When Sr2Si5N8 (space group Pmn21) is calculated with vdW-DF2, the volume is 12.7 Å³/atom.